Calculated properties

In experiments on BiCrO3 (C2/c), the saturation moment per atom is 0.01 μB (in a saturating field, approximate weak net moment of antiferromagnet, below 120 K). At the r2SCAN meta-GGA level, BiCrO3 (bismuth chromite) [R3c, #161] shows a magnetic moment per atom of 0.00 μ_B/atom.

At the GGA-PBEsol level, Ag8Ge (silver germanide) [I4/mmm, #139] shows a bulk elastic modulus of 115 GPa.